Computed values

Crystal  Case  Method  Remark  Transition-state destabilization relative to the clean surface, both energies referenced to the gas (positive = less stable) [eV]
SiH₃Cl* dissociation to SiH₂Cl* + H* on the (111) face of Si-terminated CoSi₂ carrying 3.6 CO per nm²  supercell area of 1.12 nm²  r²SCAN+rVV10//rev-vdW-DF2  the same calculation in rev-vdW-DF2 missed its lab check on clean surfaces' barriers; DFT didn't follow the whole path; the clean surface's value is doubtful; it binds differently on the clean surface  0.46